Calculated properties

* Zn5SeS4 (space group I-4m2), point defect S(Zn), site 4e at 0 0 0.2, in the growth that favours it most: r²SCAN with HSE06 band edges formation energy with Fermi level in mid gap 2.53 eV
* Al4GaCuSe8(103) (space group P-42m), top layer 2 Se, then 2 Al, from the bulk band edges: r2SCAN electron affinity 4.30 eV
* As2SO6(001) (space group P2_12_12), top layer 2 O, then As2S, from the bulk band edges: HSE06 ionization potential 7.86 eV
* Zn3Te2Se (space group Cc), Te on Zn's site, site 4a at 0.03 0.42 0.02, in the growth that favours it most: r²SCAN+rVV10 with HSE06 band edges formation energy with Fermi level at valence band top (charge +2) 1.28 eV, formation energy with Fermi level at valence band top (charge +1) 1.47 eV, formation energy with Fermi level at valence band top (charge 0) 2.23 eV, formation energy with Fermi level at valence band top (charge -1) 3.55 eV, formation energy with Fermi level at valence band top (charge -2) 5.21 eV
* Ag2SnSe2S (space group Cmc21), self-trapped hole: r²SCAN+rVV10 (remark: no self-trapped carrier was found) trapping energy 0.00 eV
* rock-salt SrS (space group Fm-3m), interstitial Li: r²SCAN+rVV10 with HSE06 band edges transition level above valence band (+1/0) 3.39 eV, transition level below conduction band (+1/0) 0.05 eV
* BaMo4O16P2 (space group I-42m), point defect Nb(Mo): r²SCAN with HSE06 band edges emission width at 300 K (hole capture at charge -1) 0.67 eV
* BeHgS2(101) (space group I-42d), top layer half a plane of S, then Hg: r2SCAN outer atoms move out from slab middle (S) 0.08 Å
* Zr2Sc2O7(110) (space group C2/m), top layer O, then O and Sc: r2SCAN filled surface states above valence top 0.72 eV, tensile surface stress averaged over directions 1.9 N/m
* CaV0.75Mo0.25O3 (space group Pnma), random alloy: HSE06 calculated band gap 0.73 eV
* gallium arsenide, C(As)-Va(Ga) pair: HSE06 (remark: C_As–v_Ga can rearrange into a lower defect) transition level above valence band (-1/-2) 0.51 eV, transition level below conduction band (-1/-2) 0.84 eV, transition level above valence band (-2/-3) 0.64 eV, transition level below conduction band (-2/-3) 0.71 eV
* BaSr3Co4O12 (space group P1), (011) surface, ending in BaSr over 2 O, from the bulk band edges: r²SCAN+U ionization potential 4.33 eV
* barium vanadium sulfide(010) (space group Cc), top layer S, then Ba: r2SCAN outer atoms move out from slab middle (S) 0.06 Å
* TaZr2C2(131) (space group C2/c), top layer Ta, then Zr4C4: r2SCAN outer atoms move out from slab middle (Ta) -0.27 Å
* WC-type tantalum nitride, dilute Sn solute: r2SCAN (remark: it replaces Ta) heat of solution at saturation 3.96 eV, change of volume 4.6 Å³ per solute atom
* MnBiGeO5(110) (space group C2/c), top layer O, then GeO, from the bulk band edges: r²SCAN+U ionization potential 6.74 eV
* ScCuSb2S5 (space group Cmc2_1), point defect Co(Sc): r²SCAN+rVV10 with HSE06 band edges transition level above valence band (+1/0) 0.28 eV, transition level below conduction band (+1/0) 1.30 eV, transition level above valence band (0/-1) 0.66 eV, transition level below conduction band (0/-1) 0.91 eV, transition level above valence band (-1/-2) 1.53 eV, transition level below conduction band (-1/-2) 0.05 eV
* Pd7Fe(110) (space group Fm-3m), top layer 4 Pd, then FePd3: r2SCAN work function 4.61 eV
* La4GeBiTe2(111) (space group P2/m), top layer La, then La2GeBiTe2: r²SCAN+rVV10 surface energy 0.66 J/m2
* C18H6F6N2O4 (space group P2_1/c), point defect Va(F), site 4e at 0.33 0.02 0.72: HSE06 (remark: further charges may be stable) transition level above valence band (0/-1) 2.76 eV, transition level below conduction band (0/-1) 0.63 eV
* DyNaSe2 (space group R-3m), point defect N(Se): r²SCAN+rVV10 with HSE06 band edges (remark: further charges may be stable; 4f levels left out) transition level above valence band (0/-1) 0.34 eV, transition level below conduction band (0/-1) 2.28 eV
* strontium thioaluminate (space group Fddd), point defect Al(S), site 32h at 0.0 0.25 0.67: r²SCAN with HSE06 band edges (remark: further charges may be stable) zero phonon line (hole capture at charge 0) 2.50 eV, relaxation energy (hole capture at charge 0) 0.57 eV, mean phonon energy (hole capture at charge 0) 35 meV, classical barrier to nonradiative capture (hole capture at charge 0) 1.63 eV, emission peak if radiative (hole capture at charge 0) 1.93 eV, emission width at 300 K (hole capture at charge 0) 0.43 eV
* W3Ti(110) (space group P4/mmm), top layer half a plane of W, then TiW: r2SCAN work function 3.75 eV
* Zn4CdSe5 (space group I-4m2), point defect Se(Cd): r²SCAN with HSE06 band edges emission width at 300 K (electron capture at charge +1) 0.38 eV
* θ-alumina, Mg(Al)-Va(Al) pair: r2SCAN (remark: Mg_Al–v_Al can rearrange into a lower defect) transition level above valence band (-1/-2) 0.68 eV
* Hf3B4 (space group Immm), (011) surface, ending in Hf over B: r2SCAN work function 3.28 eV
* diamond cubic Si (space group Fd-3m), In on Si's site next to interstitial Si: HSE06 binding energy (positive if they attract) (In_Si(-1) + Si_i(+2) → In_Si–Si_i(+1)) 1.42 eV, binding energy (positive if they attract) (In_Si(-1) + Si_i(+1) → In_Si–Si_i(0)) 0.98 eV
* BaGaBO3F2 (space group P6_3/m), point defect Va(O), in the growth that favours it most: r²SCAN with HSE06 band edges (remark: further charges may be stable) formation energy with Fermi level at valence band top (charge +2) -4.68 eV, formation energy with Fermi level at valence band top (charge +1) -0.85 eV, formation energy with Fermi level at valence band top (charge 0) 1.82 eV
* InGaAs2, Mo migration by the interstitial mechanism, ordered zinc-blende, charge +2, unpaired electrons: 2: r2SCAN (remark: The search reached its limit of time before it had tried every likely hop, so a lower path is likelier than usual; If the spin changes on the way, to 4 unpaired electrons, the barrier in r2SCAN could be as low as 0.62 eV; If the spin changes on the way, to 4 unpaired electrons, the barrier in HSE06 could be as low as 0.62 eV) migration barrier (within the (0 0 1) plane) 0.85 eV
* infinite-layer SrCuO2 (space group P4/mmm): r2SCAN volume 13.2 Å³/atom
* HZO (space group Pc), Al(Hf)-Mg(Hf) pair, an ordered alloy: HSE06 (remark: the host may rearrange around Al_Hf–Mg_Hf(0); the host may rearrange around Mg_Hf(0)) binding energy (positive if they attract) (between neutral defects) 1.49 eV
* triclinic W2La2O9(010), top layer W, then 2 O: r2SCAN outer atoms move out from slab middle (W) -0.28 Å